one adsorbed platinum atom at a step with a triangular microfacet (B type) on the (111) surface of gold was studied in r2SCAN+rVV10 (remark: the adatom is metastable, as it's lower once it enters or rearranges the surface), where its dNN(Au) at the step foot equals 2.57 Å, its Bader charge at the foot of the step equals -0.14 e and its absolute Hirshfeld spin moment at the foot of the step equals 0.00 μB.